{"compound": "interstitial hydrogen in amorphous indium gallium zinc oxide (In:Ga:Zn = 10:1:1)", "system": "177-atom sample no. 1", "method": "r2SCAN", "remark": "a learned potential made the glass; not checked against measurements; the RPA puts such levels lower in energy", "E_CBM − ε(+1/-1) for the lowest-energy site at each q (hydride only at q = -1) [eV]": -1.47}
{"compound": "gas-phase dissociative electron attachment e⁻ + NEt2 → CH3CHNCH2CH3 + H⁻", "system": "parent molecule: diethylaminyl radical", "method": "CCSD(T)//ωB97X-D3(BJ)", "remark": "not checked against measurements", "reaction threshold energy from thermochemistry at 0 K [eV]": 0.50}
{"compound": "wurtzite-structure Al₀.₈₃Sc₀.₁₇N with 33.3% of its cation sites occupied by Ga", "system": "stress-free, one quasi-random Al24Ga16Sc8N48 cell", "method": "r2SCAN+rVV10", "ECN of Al": 4.0, "mean Al bond length [Å]": 1.898, "ECN of Ga": 4.0, "mean Ga bond length [Å]": 1.953, "ECN of Sc": 4.0, "mean Sc bond length [Å]": 2.067}
{"compound": "aqueous-phase Si–Cl bond scission in Si(OH)₃-Cl by water (aided by HF)", "system": "3 further explicit waters, etchant at 1 mol/L, direct path with no adduct", "method": "r2SCAN-D4/SMD//B3LYP-D4", "remark": "this method missed its lab check; the change with temperature is unreliable", "log10 of the reaction rate per bond in 1/s from the Eyring equation at 80 °C with 1 M etchant": 4.2}